- Ru(0001) (clean surface), Si atom (in C3H9Si; bonded to 3 C, and to 3 Ru of the surface) of the adsorbed product of the step SiMe3(NMe2) → SiMe3* + NMe2*, adsorption density 0.99 nm⁻²: PBEsol ΔSCF on r2SCAN+rVV10 geometries (remark: not checked against measurements; the product may have lower forms) core-level Si 2p3/2 binding-energy shift (relative to Si bonded to N and 3 C in gaseous SiMe3(NMe2), after adding the adsorbate-free surface's work function) -0.89 eV
- bare Rh(111), ordered monolayer of the alkyne C10H18 (R-C≡CH → RCC* + ½ H2, R = octyl): rev-vdW-DF2 (remark: not checked against measurements; a small difference, which magnifies errors) reaction energy per additional molecule as coverage goes from 4.02 to 4.60 nm⁻² (negative if favourable) -2.4 eV, reaction energy per additional molecule as coverage goes from 4.60 to 5.36 nm⁻² (negative if favourable) -2.2 eV
- reaction Ge(GeH3)(OH)2-GeH3 + H2O (Ge-Ge cleavage, aqueous, Ge cluster model), no-adduct direct mechanism, +1 explicit H2O, neat water: PBE0-D3(BJ)/SMD//B3LYP-D4 (remark: this method missed its lab check) G(reactant complex) − G(separated reactants) at 25 °C 11.0 kJ/mol, free energy of the activated complex relative to the isolated reactants, Ge-O bond forming as the Ge-Ge bond breaks with H transfer, 25 °C 152.0 kJ/mol, Gibbs free energy of the product complex relative to the separated reactants at 25 °C 14.5 kJ/mol
- clean (-111) face of ZrO2 in the monoclinic phase, C atom (bonded to 3 H and N; C-N 1.47 Å; one of 9 alike) of intact adsorbed Ta(NMe2)5, adsorption density 0.75 nm⁻²: PBEsol ΔSCF on r2SCAN+rVV10 geometries (remark: its lab check passed, but had no case like this; partly dissociated, with a bond stretched by over 18%) C 1s core ionization energy (relative to the vacuum level of the surface with no adsorbate, calibrated using one experimental peak) 290.27 eV